First-principles data

diiron silicide (Fe$_2$Si) (P$\bar{6}$2m); r²SCAN; volumetric mass density: 6.71 g/cm3; vs experiment: Fe2Si (phase not stated): density = 7 g/cm³